Formula	Space group	System	Theory	Computed E_gap [eV]
HfTiSi	Cmcm	-	DFT-PBE	0.0
Si5GeN8	R-3m	-	HSE06@PBE	3.6
2H-LaBr₂	-	-	PBE+D3	0.0
GeSiP₂	Cm, No. 8	ultrathin sheet, 2-layer-thick film	HSE06@PBE	1.3